Simulation summary

WMoO6 [Pmc21], +0.5% biaxial strain in the (001) plane; rev-vdW-DF2; cell length a: 3.758 Å; unit cell dimension b: 3.861 Å; c: 14.06 Å; mass density: 6.115 g/cm^3; mean distance to the closest neighbouring atom: 1.789 Å; smallest first-neighbour distance of oxygen: 1.678 Å
HfTi5Si6 [#47], pressure: 5 GPa; DFT (r2SCAN); atomic volume: 14.4 A^3/atom
ordered Ge0.25Si0.75 [#156], (0001) biaxial strain, ε = -1.2%; CHGNet 0.3.0 (machine-learned potential); atomic volume: 20.9 A^3/atom
ordered AlP0.25As0.5Sb0.25 [#8]; hybrid DFT (HSE06); calculated band gap Eg: 1.56 eV